Computed values

| compound | space group | system | functional | remark | result |
|---|---|---|---|---|---|
| trigonal GeMgO6Zn4 | No. 143 | keeping the MgCdZn4O6 lattice | DFT-PBEsol | doubtful: a control may not isolate what it is meant to, or may not be quite as described | m_h* (harmonic average over directions) 1.900 m₀ |
| monoclinic Ge4SSeTe2 | No. 12 | - | AM05 | - | mean atomic volume 23.4 Å³/atom |
| MgHgZn2S3Se | Cm | - | DFT (r2SCAN) | - | electron effective mass m* 0.16 m₀ |
| tetragonal AlMg2Pd | No. 123 | -1.2% [100] uniaxial strain | DFT (r2SCAN) | - | mean atomic volume 16.8 Å³/atom |
| hexagonal GeNi6Zn | No. 187 | keeping the Ni6ZnSn lattice | v2-sregTM | - | average DOS within approximately ±0.2 eV of the Fermi level 0.954 states/eV per atom; spin polarization near E_F -58.42 %; largest local magnetic moment (spin contribution) 0.300 μ_B |
| monoclinic Cd2Cl12Ir2KRb | No. 5 | -1% [100] uniaxial strain | PET-OMat-S (machine-learned potential) | - | mean atomic volume 30.0 Å³/atom |
| tetragonal Cu2Hf | No. 139 | - | WC | - | average DOS within approximately ±0.2 eV of the Fermi level 0.489 states/eV per atom; average band velocity magnitude at E_F 2.747 10⁵ m/s |
| monoclinic H8SnSr2 | No. 12 | - | DFT (r2SCAN) | - | average distance from the H site to the atoms in its nearest-neighbour shell 2.142 Å |